[DFT-r2SCAN] NbN in Fm-3m, under a constant hydrostatic tension of 2 GPa, in shear on (110) along [1-10], other stresses relaxed, stress and strain counted from the hydrostatic state (remark: in r2SCAN the structure is unstable, or nearly so, even before it's strained): Nb-N bond length (most elongated bond of this type) under a shear strain of 17.5% = 2.474 Å, Nb-N bond length (most elongated bond of this type) under a shear strain of 21% = 2.537 Å